Computed values

* Ga2Mg2S5 in P-3m1: r²SCAN+rVV10 exfoliation energy 16.1 meV/Å²
* vanadium oxymonochloride in Pmmn: r²SCAN+U+rVV10 exfoliation energy 14.7 meV/Å²
* In3Se4 in R-3m: r²SCAN+rVV10 exfoliation energy 18.2 meV/Å²
* TlAsO2 in Cc: r²SCAN+rVV10 exfoliation energy 20.2 meV/Å²